DFT results

According to PBEsol, BiPO4 (space group Cmcm) has an a-axis lattice constant of 6.995 angstrom, a b lattice parameter of 6.349 angstrom, a length of lattice vector c of 7.187 angstrom, a density of 6.325 g/cc, a mean nearest-neighbour (NN) spacing of 1.690 angstrom and a shortest interatomic distance d_min of 1.543 angstrom. In experiments on BiPO4 (P21/m), the density is 6.323 g/cm³.

According to LDA, the point defect Bi_Te (site 2 of 5) in Ge₂InSbTe₅ (space group No. 156) (20% Bi) has a D(E) averaged from about 0.4 eV below to about 0.4 eV above EF of 0.415 states/eV per atom.